Computed values

crystal  symmetry  case  functional  remark  result
tBuNHNH2 adsorbed on bare Cu(111)  -  coverage 1.14 × 10¹⁴ cm⁻², molecular state  vdW-DF2  -  shortest bond from adsorbate N to surface Cu 2.26 Å
SiO2(101) (α-cristobalite, single SiOH: 4.9 nm⁻²)  -  O atom (in a molecule with no bond to the surface; bonded to C; accepting 2 H bonds from O) of intact adsorbed acetic acid, areal coverage of 0.61 per square nanometer  PBEsol ΔSCF on r2SCAN+rVV10 geometries  its lab check passed, but had no case like this  O 1s BE (vs. E_vac of the adsorbate-free surface, one-point calibration to experiment) 538.35 eV; O 1s relative binding energy (substrate line set to zero) 0.41 eV
erbium-doped HfO2, monoclinic P21/c polymorph, 6.25% cation-site substitution, 1.56% of O sites vacant as compensation  -  zero stress, one Hf30Er2O63 special quasirandom structure (SQS)  LDA  not checked against measurements  energy above the polar orthorhombic phase (Pca2_1) -39.4 meV per formula unit
initially bare CoSi2(111), ending in a Si-Co-Si trilayer, after adsorbing 8.2 H per nm²  -  surface unit cell of 1.10 nm²  r2SCAN+rVV10  -  mean Bader charge before modification of surface Si bonded to 1 H of the added atoms 0.41 e; ⟨q_Bader⟩ after modification, surface Si coordinated by 1 added H 0.88 e; average initial length of the Si–Co back bonds left unbroken by the modification, for surface Si atoms that bond to 1 added H 2.264 Å; mean d(Si–Co) of intact back bonds, post-modification, surface Si with 1 added H 2.216 Å
In2O3 (cubic, Ia-3) with 6.25% Hf occupancy of the In sublattice (1.9×10²¹ cm⁻³)  -  charge-neutral periodic doping, site bonded to 6 oxygen atoms, cell fixed to the undoped r2SCAN lattice, dopant site symmetry 2, no spin-orbit interaction  TASK on r2SCAN geometries  not checked against measurements; another form is close in energy, and other methods may prefer it  Fermi energy above the conduction band edge for jellium doping of the pure host to the same electron density 1.611 eV
a Si dangling bond (backed by two Si and one Ge) near the interface of SiO2 on Si0.75Ge0.25(110) strained to Si  -  0.8 Å into the Si0.75Ge0.25 from interface 2, total charge 0, reaction: Si• + H2 → Si-H + H  LC-ωPBE  one path at one site in one model; the released atom ends up bonded, not free; the same calculation in HSE06 missed its lab check  forward barrier height 1.26 eV; back-reaction barrier, Eb,rev 0.55 eV; ΔE_rxn 0.71 eV
zincblende SiGe  F-43m  pair made of a Sn-on-Ge substitution and the F interstitial, an ordered alloy, charge -1, atom: Sn with 4 Si at 2.55 to 2.63 Å, part of the defect  r2SCAN ΔSCF  such values missed their lab check, which had only other elements; the reference defect: metastable, as the same atoms form a lower defect; one k-point can split like atoms by about 0.3 eV  Sn 3d XPS chemical shift vs. Sn on the Ge site (q = 0) -0.58 eV; Sn 3d BE shift due to initial-state effects, relative to the Sn-on-Ge defect at q = 0 -0.54 eV; core-hole screening contribution to the Sn 3d binding-energy shift with respect to substitutional Sn_Ge with charge 0 -0.04 eV
native oxide of molybdenum, modeled as amorphous MoO3 with 4.1 OH per nm²  -  reaction O-H* + MoO2Cl2 → O-MoO2Cl* + HCl at a full inhibitor layer of aniline (bound by aniline + OH* → C6H6N* + H2O; 2.7 per nm²), cell footprint 1.46 nm², gas pressure set to 10 Pa  transition-state theory on optB88-vdW//r2SCAN+rVV10  not checked against measurements; from a constrained structure, not a true saddle; one patch of a glass that a learned potential made; with estimated vibrations  Arrhenius activation energy for reaction from the adsorbed state (400 °C) 0.94 eV; log10 k_fwd (k_fwd in s⁻¹, adsorbed reactant) at 400 °C 6.2; log10 of the rate constant of the reverse reaction in s⁻¹ at 400 °C 8.0; lg of the reactive collision probability at the surface at 400 °C -5.3
amorphous InGaZnO4 with 6.9 OH per nm²  -  reaction HfCl4 → HfCl3* + Cl* at a full inhibitor layer of butanethiol (bound by BuSH + OH* → C4H9S* + H2O; 5.2 per nm²), 1.16 nm² cell, gas at 10 Pa  transition-state theory on HSE06-D3(BJ)//r2SCAN+rVV10  not checked against measurements; a surface atom is drawn up, over an unknown barrier; from a constrained structure, not a true saddle; one patch of a glass that a learned potential made; the slab has a lower form; the top may be a constrained point on the way into the layer; with estimated vibrations  log10 k_fwd (k_fwd in s⁻¹, adsorbed reactant) at 250 °C 3.6
outward diffusion of N at the Mo(110) surface  -  the most weakly bound atom of an adsorbed layer of 5.3 N atoms/nm² (3 per cell), with the others left on the surface, from its most stable site 2.15 to 4.3 Å deep to that up to 2.15 Å deep  BEEF-vdW + harmonic transition-state theory on rescaled rev-vdW-DF2 geometries and vibrations  not checked against measurements  log₁₀[k(200 °C)/s⁻¹] -0.1; log₁₀[k(300 °C)/s⁻¹] 2.2; log₁₀[k(400 °C)/s⁻¹] 3.8
Ir(111) slab with a p(2×2) array of O adatoms in threefold fcc positions (¼ monolayer)  -  surface Ir atom (bonded to H and 9 Ir; 1.2 Å below the adsorbate-free surface's top heavy atom) beside reacted B2H6 (split into B2H4 (on Ir and O) and 2 × H (on Ir)), areal coverage of 0.98 per square nanometer  r2SCAN+rVV10  other products may be lower  r(Ir-H) 1.59 Å; lower end of the Ir–Ir bond-length range 2.69 Å; upper end of the Ir–Ir bond-length range 2.74 Å
BCl3 adsorbed on bare TiN(100)  -  coverage 0.86 per nm², intact  RPA@PBEsol//r2SCAN+rVV10  not checked against measurements  E_slab+ads − E_slab − E_ads,free -2.12 eV
the reaction Ta(NH3)F4* → TaF4* + NH3* on N-terminated ε-TaN(10-11)  -  -  RPBE//rev-vdW-DF2  this method puts whole depositions too far uphill  ΔEr (each adsorbed species calculated separately) -0.48 eV
isolated P⁰–Ar⁰ atom pair  -  lowest-lying state found, measured from the free-atom dissociation limit  scalar-relativistic Hartree-Fock  not checked against measurements  interaction potential at an internuclear distance of 0.15 Å 9692.8 eV; interaction potential at an internuclear distance of 0.2 Å 5580.0 eV; interaction potential at an internuclear distance of 0.25 Å 3520.1 eV; interaction potential at an internuclear distance of 0.3 Å 2407.8 eV; interaction potential at an internuclear distance of 0.35 Å 1751.5 eV; interaction potential at an internuclear distance of 0.4 Å 1250.5 eV
Si(100)-(2×1), with one H on each dimer atom  -  reaction Si3H8 → SiH(SiH3)2* + H* (opening one of the surface's Si-Si bonds), 1.18 nm² cell  r2SCAN+rVV10  this method missed its lab check on barriers  energy barrier with respect to the adsorbed state 2.31 eV; transition-state energy relative to the separated reactants 1.88 eV
monoclinic HfO2  -  pair made of an O monovacancy and the H interstitial, charge -2, spin 1/2, on the O site with 4 Hf at a mean 2.20 Å, about C1 symmetry, nucleus: Hf with 6 O at 2.09 to 2.27 Å, with the most spin  r2SCAN on HSE06 geometries  hardly checked against measurements for such a metal; the orbital term is left out, and may be large; the isotropic part lacks core polarization  isotropic hyperfine coupling constant of ¹⁷⁷Hf -22.2 MHz; axial part (A∥ − A_iso)/2 of the ¹⁷⁷Hf hyperfine tensor -4.62 MHz
gaseous GeMe4  -  name: tetramethylgermane  CCSD(T)//ωB97X-D3(BJ)  not checked against measurements  VIE 10.24 eV; adiabatic ionization energy 9.11 eV
anatase TiO2  I41/amd  interstitial N (N_i) diffusion, path: the lowest for long-range travel, charge +3  r²SCAN  not checked against measurements  lowest principal component of the activation elastic dipole tensor, transition state minus the orientation average of the ground state (positive if the crystal expands) -6.3 eV; intermediate principal value of the saddle-point elastic dipole tensor relative to the orientation-averaged ground state (positive = expansive) 0.2 eV; ΔP_max, largest principal elastic dipole of the transition state after subtracting the orientation-averaged ground-state dipole (positive for dilatation of the crystal) 6.0 eV
gas-phase formation of Ta(SiH3)F4 and SiH3F from TaF5 and Si2H6 by silylation  -  -  ωB97X-D3(BJ)  -  entropy change from separated reactants to the transition state on the singlet potential energy surface at 298 K and 1 bar -172.4 J/(mol K); zero-point vibrational energy contribution to the enthalpy of activation from separated reactants along the singlet path 9.6 kJ/mol
clean (0001) facet of Ru  -  tricarbonyl(1,3-cyclohexadiene)ruthenium adsorbed on a full inhibitor layer of butanethiol (bound by BuSH → C4H9S* + ½ H2; 5.7 per nm²), 1.57 nm² surface unit cell  transition-state theory on optB88-vdW//r2SCAN+rVV10  not checked against measurements; with estimated vibrations  log10 k_des (k_des in s⁻¹) for desorption of the intact molecule at 150 °C 12.1
amorphous Ga-Zn oxide (Ga:Zn = 1:1)  -  Ga atom (neighbours O at 1.83, 1.85, 1.85 and 1.86 Å; nearest metal Zn at 3.05 Å; 4.88 Å from the defect) at an O vacancy (charge +1; the missing O was bonded to 3 Ga; nearest metals Ga at 1.8 Å, Ga at 2.0 Å, Ga at 2.1 Å, Zn at 3.3 Å and Zn at 3.6 Å)  LAK on r2SCAN geometries  a learned potential made the glass; this form is never the stable one in HSE06  l = 0 component of the spin population in the atom's PAW augmentation sphere 0.003 electrons; p-orbital spin population in the atom's PAW sphere 0.003 electrons; d component of the site-projected spin magnetisation (PAW sphere) 0.002 electrons
hexagonal Nb5Ge3  -  crystal structure from r2SCAN  HSE06 + Boltzmann transport with a constant mean free path  the same calculation in r2SCAN missed its lab check; the mean Hall coefficient's sign depends on the scattering that is assumed  ordinary low-field Hall coefficient RH for B ∥ a at 295 K (negative for electrons) 7.41 ×10⁻¹⁰ m³/C; initial slope dρ_H/dB of the ordinary Hall resistivity at 295 K for B ∥ c (negative if electron-like) -14.6 ×10⁻¹⁰ m³/C; orientation-averaged normal Hall coefficient at 295 K (low field, negative for n-type conduction) 0.084 ×10⁻¹⁰ m³/C
Ag  Fm-3m  Sc_Ag at the ISF on the (111) plane  PBEsol on rescaled r2SCAN geometries (VASP)  not checked against measurements  E_seg at the site nearest the fault plane, negative for binding 0.006 eV; ΔE_seg (most favorable site near the fault, negative = segregation favored) -0.001 eV
unimolecular decomposition of WS3(g) to WS2(g) and S(g)  -  -  B2GP-PLYP-D3(BJ)//ωB97X-D3(BJ)  not checked against measurements; a ground state's spin is unsure  bond strength (BDE, 0 K) 5.15 eV
Co(CO)3(NO) adsorbed on Co/Si-terminated CoSi(100)  -  -  r2SCAN+rVV10//rev-vdW-DF2  the same calculation in rev-vdW-DF2 missed its lab check on binding energies; a pose with a barely broken bond is lower; some starts fell apart, so it may be short-lived; the slab's lower magnetic state isn't used  ΔG_ads (harmonic approximation, 200 °C, 10 Pa) -0.86 eV; ΔG_ads (harmonic approximation, 300 °C, 10 Pa) -0.56 eV; ΔG_ads (harmonic approximation, 400 °C, 10 Pa) -0.26 eV
bixbyite In2O3  Ia-3  B interstitial, in the lowest-energy configuration along its migration path  PBEsol  a rival form or path lies close; not checked against measurements  defect relaxation volume in charge state +3 at EF = E_VBM 16.6 Å^3; charge-state +3 relaxation volume, Fermi level pinned to the conduction band edge 32.5 Å^3
tetragonal polymorph of ZrO2 (P42/nmc) with 3.12% of its cation sites taken by Ca and 6.25% by Ta  -  zero stress, one Zr29Ta2CaO64 special quasirandom structure (SQS)  r2SCAN+rVV10  -  average Z*_Born(Ta) 6.19 e; average Z*_Born(Zr) 5.46 e; average Z*_Born(Ca) 2.52 e; average Z*_Born(O) -2.71 e
adsorbate-free β-Si3N4(10-10)  -  etch step HF(g) → F (on 1 Si) + H (on 1 N), with the surface's N-Si parted (HF splitting its H-F bond, starting over Si and N), 1.32 nm² supercell  HSE06-D3(BJ)//r2SCAN+rVV10  -  computed electronic band gap of the thin slab prior to the step, with surface states included 2.73 eV; energy of the highest occupied state of the initial slab, referenced to vacuum -5.69 eV; lowest unoccupied orbital energy of the initial slab on the absolute vacuum scale -2.96 eV; computed E_gap (thin slab, incl. surface states, TS) 2.76 eV
one zinc atom incorporated at the ruthenium lattice site 2.2 Å below the ruthenium/silicon-terminated (110) surface of RuSi with the CsCl-type structure  -  -  rev-vdW-DF2  this method missed its lab check on pure metals  substitution energy of Zn for Ru relative to bulk Zn and bulk Ru 2.04 eV; segregation energy relative to the equivalent site 4.2 Å below the surface (negative if this site is favored) -0.72 eV
gas-phase dissociative ionization e⁻ + tBuCOOH → (CH3)3CCO + OH⁺ + 2 e⁻  -  parent molecule: pivalic acid  B2GP-PLYP-D3(BJ)//ωB97X-D3(BJ)  this method's mean absolute error is over its lab check's limit  reaction threshold energy from thermochemistry at 0 K 17.45 eV
Cl⁻ formation from gaseous InCl(OH)2 by electron-induced ion-pair dissociation, leaving In(OH)2⁺  -  -  CCSD(T)//ωB97X-D3(BJ)  not checked against measurements  reaction threshold energy from thermochemistry at 0 K 7.97 eV
gas-phase reaction MnH(CO)5 → MnH(CO)4 + CO  -  -  r2SCAN-D4//PBE0-D3(BJ)  this method missed its lab check  enthalpy of bond dissociation at 298 K 202.3 kJ/mol